First-principles data

Compound	System	Theory	Remark	Result
reaction Ru(cymene)(chd)* → Ru(cymene)* + chd* on Ru(0001) precovered with 5.0 H per nm²	1.59 nm² cell, chd: 1,3-cyclohexadiene, cymene: p-cymene	optB88-vdW//rev-vdW-DF2	the same calculation in rev-vdW-DF2 missed its lab check on clean surfaces' barriers; the search may have missed a lower arrangement of the layer; the path may rise further; only an estimate, as no saddle converged	reaction barrier measured from the adsorbed reactant 1.15 eV
reaction SiH3Cl* → SiH2Cl* + H* on Si-terminated ZrSi2(021) (axes c < a < b)	-	rev-vdW-DF2	this method missed its lab check; DFT didn't follow the whole path	reaction barrier measured from the adsorbed reactant 0.25 eV; E_TS − E(gas-phase reactant) -0.25 eV
dissociation of adsorbed CHOH into adsorbed HCO and H on Pt(111)	-	optB88-vdW//rev-vdW-DF2	the same calculation in rev-vdW-DF2 missed its lab check	reaction barrier measured from the adsorbed reactant 0.28 eV
bond cleavage in NH2N* yielding NHN* and H* on the Mo/N-terminated (001) facet of β-phase Mo2N	-	rev-vdW-DF2	this method missed its lab check	reaction barrier measured from the adsorbed reactant 0.76 eV
the reaction CH3CH(CH)NC(CH3)N* → CH3CH(C)NC(CH3)N* + H* on Co(0001)	-	r2SCAN+rVV10//rev-vdW-DF2	the same calculation in rev-vdW-DF2 missed its lab check	reaction barrier measured from the adsorbed reactant 0.80 eV
the reaction Ru(tmm)* → Ru(CH2C(CH)CH2)* + H* on Al-terminated RuAl(100)	tmm: trimethylenemethane	optB88-vdW//rev-vdW-DF2	the same calculation in rev-vdW-DF2 missed its lab check; the barrier may be too low, as DFT didn't follow the whole path	reaction barrier measured from the adsorbed reactant 1.74 eV
the reaction SiHF2* → SiHF* + F* on Si-terminated IrSi(011) (axes b < a < c)	-	RPBE//rev-vdW-DF2	the saddle has no imaginary mode on a rigid slab; the barrier may be far too high, as the path may not begin at the reactant's lowest pose	reaction barrier measured from the adsorbed reactant 0.42 eV
dissociation step *(CH3)3CNH → *CH3C(CH3)NH + *CH3 on the (100) facet of TiN terminated by both N and Ti	-	r2SCAN+rVV10//rev-vdW-DF2	the same calculation in rev-vdW-DF2 missed its lab check	reaction barrier measured from the adsorbed reactant 1.60 eV
SiFI(ads) → SiI(ads) + F(ads) on Si-terminated CoSi2(111)	-	r2SCAN+rVV10//rev-vdW-DF2	the same calculation in rev-vdW-DF2 missed its lab check	reaction barrier measured from the adsorbed reactant 0.94 eV
step with initial state SiC* and final state C* + Si* on Ir (111)	-	RPBE//rev-vdW-DF2	-	reaction barrier measured from the adsorbed reactant 0.24 eV
SiHCl(ads) → SiCl(ads) + H(ads) on Si-terminated Mo3Si(110)	-	RPBE//rev-vdW-DF2	the top lies below the separated reactants or products	reaction barrier measured from the adsorbed reactant 0.18 eV
reaction H2* → 2 H* on Si-terminated tetragonal MoSi2(112) precovered with 16.9 Si per nm²	1.24 nm² surface supercell	r2SCAN+rVV10//rev-vdW-DF2	the same calculation in rev-vdW-DF2 missed its lab check on clean surfaces' barriers; the surface itself rearranges; the layer rearranges into a lower form than its reference; the layer has a lower arrangement that the search missed; counts from the reactant's rearranged layer	reaction barrier measured from the adsorbed reactant 0.77 eV; reverse activation barrier from the separately adsorbed products 2.33 eV
surface reaction CH2NH2* → CH2NH* + H* on the Si-terminated MnP-type RhSi(011) surface (axes b < a < c)	-	RPBE//rev-vdW-DF2	-	reaction barrier measured from the adsorbed reactant 0.93 eV
reaction Ta(CH3NCH2)(N(CH3)2)* → Ta(N(CH3)2)* + CH3NCH2* on Al-terminated Al3Ta(110)	-	optB88-vdW//rev-vdW-DF2	the same calculation in rev-vdW-DF2 missed its lab check; a much lower path may exist	reaction barrier measured from the adsorbed reactant 1.94 eV
Cu(111): H2O2* → 2 OH*	-	rev-vdW-DF2	this method missed its lab check	reaction barrier measured from the adsorbed reactant 0.08 eV; E_TS − E(gas-phase reactant) -0.30 eV
reaction IrCp(CO)2* → Ir(cyclo[CCHCHCHCH])(CO)2* + H* on Al/Ir-terminated IrAl(110)	-	RPBE//rev-vdW-DF2	-	reaction barrier measured from the adsorbed reactant 0.90 eV; E_TS − E(gas-phase reactant) -0.33 eV
the reaction SiH2Cl2* → SiH2Cl* + Cl* on Mo(111)	-	RPBE//rev-vdW-DF2	it probably has a faster way to split	reaction barrier measured from the adsorbed reactant 0.10 eV; E_TS − E(gas-phase reactant) -1.05 eV
the reaction SiCl3N(CH3)2* → SiCl2N(CH3)2* + Cl* on Si-terminated PtSi(011) (axes b < a < c)	-	RPBE//rev-vdW-DF2	the reactant is unbound in this method, so this means little	reaction barrier measured from the adsorbed reactant 0.70 eV
Br transfer from Al(N(CH3)2)2Br* to the Al-terminated γ-TiAl(110) surface to give Al(N(CH3)2)2* and Br*	-	r2SCAN+rVV10//rev-vdW-DF2	the same calculation in rev-vdW-DF2 missed its lab check; the slab's lower magnetic state isn't used	reaction barrier measured from the adsorbed reactant 0.38 eV; E_TS − E(gas-phase reactant) -2.69 eV
CH2NCH_ad → CH2_ad + HCN_ad on NiSi(010) (Ni/Si-term., b < a < c)	-	r2SCAN+rVV10//rev-vdW-DF2	the same calculation in rev-vdW-DF2 missed its lab check	reaction barrier measured from the adsorbed reactant 1.33 eV
reaction CNH* → NH* + C* on Si-terminated TiSi(210) (axes b < c < a)	-	optB88-vdW//rev-vdW-DF2	the same calculation in rev-vdW-DF2 missed its lab check	reaction barrier measured from the adsorbed reactant 1.23 eV
surface decomposition of SiBr4* to SiBr3* + Br* on the Si termination of TiSi2(111) in the C54 phase	-	RPBE//rev-vdW-DF2	the reactant is unbound in this method, so this means little	reaction barrier measured from the adsorbed reactant 0.62 eV
dissociation of adsorbed CH2CCCHCHC into adsorbed CHCCCHCHC and H on Rh(211)	-	r2SCAN+rVV10//rev-vdW-DF2	the same calculation in rev-vdW-DF2 missed its lab check; the slab's lower magnetic state isn't used	reaction barrier measured from the adsorbed reactant 0.69 eV
dissociation of adsorbed CH2CO into adsorbed CH2C and O on Ni(111)	-	r2SCAN+rVV10//rev-vdW-DF2	the same calculation in rev-vdW-DF2 missed its lab check	reaction barrier measured from the adsorbed reactant 1.07 eV; E_TS − E(gas-phase reactant) -0.58 eV